[HISS] AlCaSr₂ (P4mm) (remark: doubtful): mean Fermi velocity = 3.873 10⁵ m/s
[HSEsol] CaMg₃ (Pm3̄m), same cell size and shape as Mg₃Y (remark: doubtful): mean Fermi velocity = 8.206 10⁵ m/s
[optB86b-vdW] L12 Pd₃Pt, (001) plane strained biaxially by -3%, remaining dimensions unchanged (remark: doubtful): mean Fermi velocity = 2.713 10⁵ m/s
[MS-PBEl] L12 Pt₃Ti (Pm3̄m): mean Fermi velocity = 2.937 10⁵ m/s
[DFT (LDA)] Ir3Ru (Pm-3m) (remark: doubtful): mean Fermi velocity = 6.598 10⁵ m/s
[rVV10] InSb (indium(III) antimonide) (P4/nmm) (remark: doubtful): mean Fermi velocity = 5.699 10⁵ m/s
[DFT (LDA)] Al₂VZr (P4/mmm) (remark: doubtful): mean Fermi velocity = 3.629 10⁵ m/s
[hybrid DFT (HSE06)] SnCuNb₂ (P4/mmm) (remark: doubtful): mean Fermi velocity = 5.503 10⁵ m/s
[DFT-PBEsol] CoCr₃ (Pmmm): mean Fermi velocity = 3.101 10⁵ m/s
[SOGGA] ZnAgLi₂ (P4/mmm), P = 6 GPa (remark: doubtful): mean Fermi velocity = 9.066 10⁵ m/s
[hybrid DFT (HSE06)] Nb₃Ta (P2/m), same cell size and shape as TaMo₃ (remark: doubtful): mean Fermi velocity = 5.048 10⁵ m/s
[hybrid DFT (HSE06)] AuPt₃ (Cmmm) (remark: doubtful): mean Fermi velocity = 5.254 10⁵ m/s
[DFT-PBEsol] Cd2PtAg (P4/mmm) (remark: doubtful): mean Fermi velocity = 8.876 10⁵ m/s
[DFT-PBEsol] AgPtZn₂ (P4/mmm) (remark: doubtful): mean Fermi velocity = 9.700 10⁵ m/s
[PBEsol+SOC] hcp rhodium metal, P = 8 GPa (remark: doubtful): mean Fermi velocity = 3.902 10⁵ m/s
[HSE12s] La2NiPd (P4/mmm) (remark: doubtful): mean Fermi velocity = 5.425 10⁵ m/s
[optB88-vdW] ZrS (zirconium monosulfide) (P4/nmm), +0.8% (110) biaxial strain (remark: doubtful): mean Fermi velocity = 4.513 10⁵ m/s
[DFT-PBEsol] SnCu₂Ca (R3̄m) (remark: doubtful): mean Fermi velocity = 8.058 10⁵ m/s
[DFT-PBEsol] AuInGa2 (P4/mmm) (remark: doubtful): mean Fermi velocity = 9.445 10⁵ m/s
[rVV10] LaBr2 (R3m), +2.4% biaxial strain in the (0001) plane, other dimensions held: mean Fermi velocity = 0.950 10⁵ m/s, energy relative to the unstrained cell = 7.693 meV/atom, mean in-plane stress, positive in tension = 1.370 GPa
[hybrid DFT (HSE06)] GaCuSc₂ (P4/mmm) (remark: doubtful): mean Fermi velocity = 4.349 10⁵ m/s
[WC] InAuAg₂ (F4̄3m) (remark: doubtful): mean Fermi velocity = 13.37 10⁵ m/s
[DFT (r2SCAN)] ZrPd (P4/nmm), on the lattice of TaPd (remark: doubtful): mean Fermi velocity = 3.666 10⁵ m/s
[optB88-vdW] Au₂Ba (P6/mmm) (remark: doubtful): mean Fermi velocity = 6.442 10⁵ m/s
[DFT-PBEsol] Sc2ZrMg (Pmmm): mean Fermi velocity = 2.115 10⁵ m/s, shear modulus (Hill average) = 27.69 GPa, Young's modulus (Hill average) = 71.74 GPa, Drude plasma energy (mean over directions) = 3.647 eV, resistivity times mean free path, ρλ (mean over directions) = 10.22 10⁻¹⁶ Ω m², Poisson's ratio (Hill average) = 0.295
[DFT (LDA)] MoCo (Pm3̄m) (remark: not the ground state; doubtful): mean Fermi velocity = 2.669 10⁵ m/s
[AM05] AlWTaTi (F4̄3m): mean Fermi velocity = 1.935 10⁵ m/s
[DFT-PBEsol] AuTa (P4/nmm) (remark: doubtful): mean Fermi velocity = 5.158 10⁵ m/s
[hybrid DFT (HSE06)] hcp cadmium metal, [112̄0] axis strained uniaxially by -0.75% (remark: doubtful): mean Fermi velocity = 13.21 10⁵ m/s
[LDA (VWN)] WMoRh2 (Pmmm) (remark: doubtful): mean Fermi velocity = 5.832 10⁵ m/s
[rev-vdW-DF2] Pt₂Mo (I4/mmm): mean Fermi velocity = 2.271 10⁵ m/s
[hybrid DFT (HSE06)] Au₂SbTe (P6̄m2) (remark: doubtful): mean Fermi velocity = 10.09 10⁵ m/s